First-principles data

compound, case, method, remark, result
freestanding (-111)-oriented monoclinic ZrO2 (P21/c) thin film with a thickness of 6 cation layers, bare, one-shot HSE06 on r2SCAN+rVV10 orbitals and geometries, this method missed its lab check; the k-mesh can miss a band edge, "IP (bulk VBM, average of both sides) 7.89 eV"
isolated slab with 6 metal-atom layers built from bulk P42/nmc HfO2 in the (110) orientation, "indexed on a 3.6 × 3.6 × 5.2 Å cell, with 1 NH3 taken up on each face per 26 Å² cell", r2SCAN+rVV10, "not checked against measurements; the film left that phase as it relaxed, and what it became depends on the search; sensitive to the arrangement of H; the k-mesh can miss a band edge", two-surface average ionization energy (IE) 5.98 eV; EA (average of both surfaces) 1.79 eV; calculated band gap Eg (counting any surface states) 4.2 eV
unsupported (100) thin film of β-phase (C2/m) Ga2O3 with a thickness of 6 cation layers, "indexed on a 12.2 × 3.0 × 5.8 Å cell, 2×1 cell, with 2 NH3 taken up on each face per 35 Å² cell", r2SCAN+rVV10, the same calculation in HSE06 missed its lab check; some molecules are loosely bound and turn easily; sensitive to the arrangement of H; the k-mesh can miss a band edge, "IP (bulk VBM, average of both sides) 5.20 eV"
freestanding (011)-oriented monoclinic Hf0.5Zr0.5O2 (P21/c) thin film with a thickness of 5 cation layers, "Hf and Zr in alternate planes, bare", r2SCAN+rVV10, not checked against measurements; the k-mesh can miss a band edge, ionisation energy on the higher-vacuum-level side 6.46 eV; ionisation energy on the lower-vacuum-level side 6.07 eV; electron affinity of the surface with the higher vacuum level 2.48 eV; electron affinity χ at the face with the lower vacuum level 2.09 eV; calculated band gap Eg (counting any surface states) 4.0 eV
free-standing rutile (P42/mnm) TiO2(001) slab with 10 cation layers, "2×2 cell, with 2 NH3 taken up on each face per 84 Å² cell", one-shot HSE06 on r2SCAN+rVV10 orbitals and geometries, not checked against measurements; sensitive to the arrangement of H; the k-mesh can miss a band edge, two-surface average ionization energy (IE) 6.28 eV
free-standing rutile (P42/mnm) SnO2(101) slab with 6 cation layers, "at -2% biaxial strain, bare", r2SCAN+rVV10, the same calculation in HSE06 missed its lab check; the k-mesh can miss a band edge, "IP (bulk VBM, average of both sides) 7.89 eV"